| formula | system | theory | remark | Arrhenius activation energy of desorption of the gaseous product (250 °C) [eV] | log10 of the rate constant of desorption of the gaseous product in s⁻¹ (250 °C) |
|---|---|---|---|---|---|
| amorphous SiO2 with 4.1 OH per nm² | reaction O-H* + Hf(OiPr)4 → O-Hf(OiPr)3* + iPrOH (Hf(OiPr)4 = tetraisopropoxohafnium), 1.45 nm² cell, gas at 10 Pa | transition-state theory on ωB97M-V//r²SCAN+rVV10 | not checked against measurements; one patch of a glass that a learned potential made; the slab has a lower form | 0.85 | 9.4 |